Calculated properties

AgAlSiTe4 in I-4, neutral interstitial Li, 35-atom cell, chemical potentials of the pure elements by DFT-LDA (remark: doubtful: it includes the strain energy of another functional's geometry) => energy of formation -0.4 eV
MoRhCo2(11-20) slab in P3m1, 5.3 Å thick by r2SCAN+rVV10 => mean density of states in a window of roughly ±0.2 eV centred on E_F 0.929 states/eV per atom, spin polarization near the Fermi level -28.92 %, maximum local spin moment 2.160 μB
Rh2Ga5(001) slab in C2/c, 7.1 Å thick by r2SCAN meta-GGA (remark: doubtful: it includes the strain energy of another functional's geometry) => surface energy γ 1.0 J/m2
La2GeI2 in P-3m1, sheet, 3 layers by PBEsol+D3 => E_vac − E_CBM 4.6 eV
Zr2CoGa in P21/m by GGA-PBEsol => mean density of states in a window of roughly ±0.2 eV centred on E_F 0.817 states/eV per atom, G_Hill 44.84 GPa, Hill-averaged Young's modulus 120.8 GPa, ν (Hill average) 0.347, v_L (polycrystal) 5.092 km s⁻¹, transverse elastic wave velocity in the polycrystal 2.463 km s⁻¹
Sc4InSnC2 in P-6m2 by DFT-LDA => mean density of states in a window of roughly ±0.4 eV centred on E_F 0.494 states/eV per atom
wurtz-kesterite Li2CoSnS4, Fe substitutional on Co, substitution level 1/4 by GGA-PBEsol => net spin magnetisation per cell 13 μB, maximum local spin moment 3.184 μB
MgHfPd2 in P63/mmc, neutral Pd-on-Mg antisite defect, 32-atom cell, chemical potentials of the pure elements by r2SCAN meta-GGA => energy of formation 0.1 eV
SrCaNI in P63mc, neutral vacancy on the I sublattice, cell size N_atoms = 32 by GGA-PBEsol (remark: doubtful: the moment doesn't fit the electron count, so bands are partly filled on this k-mesh) => net spin magnetisation per cell 0.778 μB, maximum local spin moment 0.013 μB
MgNi2P2 in I4/mmm by r2SCAN meta-GGA => length of lattice vector a 3.816 Å, c-axis length 9.000 Å, density 5.162 g/cc, average nearest-neighbour interatomic distance 2.345 Å, minimum interatomic distance 2.174 Å
Hf4SnSe10 in C2/m, neutral Sn interstitial, 30-atom cell, chemical potentials of the pure elements by rVV10 => energy of formation -0.1 eV
MgAgAs-type TmAuSn(110) slab, 4.7 Å thick by LDA+U (remark: doubtful) => WF 3.7 eV
Cs4FeO3 in P-1, Ga substitutional on Fe, substitution level 1/4 by GGA-PBEsol => computed widest gap in the density of states around E_F 0.383 eV, computed highest occupied to lowest unoccupied eigenvalue gap 0.383 eV
Mg3Pd2In in P4/mmm by HSE06 hybrid DFT (remark: doubtful: it includes the strain energy of another functional's geometry) => heat of formation -0.6 eV atom⁻¹
BaRuIrAs2, (100) film, about 8 Å thick, with Rh for the outermost Ru by GGA-PBEsol => mean density of states in a window of roughly ±0.2 eV centred on E_F 0.551 states/eV per atom
ordered Al0.8In0.2As0.4Sb0.6 in Cm by vdW-DF2 => hole conductivity effective mass (directional harmonic mean) 0.141 m₀
InAl8(100) slab in I4/mmm, 13.2 Å thick by GGA-PBEsol => surface energy γ 1.0 J/m2
CaZn2Bi2 in P-3m1 by SevenNet-l3i5 (machine-learned potential) => compression modulus 33 GPa
Co5NiGa6, (010) film, about 12 Å thick ({110} on the underlying cubic axes), with Fe for the outermost Co by GGA-PBEsol => WF 4.7 eV
LiTlZnSe2 in P3m1 by rVV10 => heat of formation -0.7 eV atom⁻¹
rhombohedral sodium niobate in R3c, Pb substitutional on Na, substitution level 1/8 by SevenNet-0 (machine-learned potential) => substitution energy 1.8 eV
MgBeCdSe3 in Cc by HSE06 hybrid DFT => excess enthalpy over a mechanical mixture of Cc Be2CdSe3 and Cc Mg2CdSe3 10.45 meV/atom
LuOH in R-3m by GGA-PBEsol => hole conductivity effective mass (directional harmonic mean) 0.740 m₀
Ti2Ru in P4/mmm, Ag substitutional on Ru, substitution level 1/8 by PET-OMat-S (machine-learned potential) => substitution energy 2.1 eV
La3IrAu in Cmcm, (110) surface, 11.9 Å film by GGA-PBEsol => surface energy γ 1.0 J/m2
Mn2Co3Ge in Cmmm by GGA-PBEsol => volume 11 Å3/atom
ordered In0.5Al0.5As0.25Sb0.75 in P-4m2, neutral As-on-Sb antisite defect (next to 4 In), cell size N_atoms = 32 by M11 => computed widest gap in the density of states around E_F 4.477 eV, computed highest occupied to lowest unoccupied eigenvalue gap 4.477 eV
pyrite-type magnesium peroxide, Te substitutional on Mg, substitution level 1/16 by r2SCAN meta-GGA => length of lattice vector a 4.890 Å, average nearest-neighbor distance at the 6-coordinate dopant site 2.165 Å, ΔV/V (per-atom volumes) 3.479 %
Y4CSn2 in I4/mmm, Sb substituting for Sn, 1 in 10 by GGA-PBEsol => substitution energy -0.5 eV
HCrO2 in Cc by PBEsol+DMFT => maximum long-time d-shell magnetic moment in the paramagnetic phase 2.934 μB, highest instantaneous on-site magnetic moment of the d electrons 3.068 μB
Pd2CuIn4 in R-3m by GGA-PBEsol => compression modulus 88 GPa
Sr2Mg5Ag5 in Pmmm by WC => volume 23 Å3/atom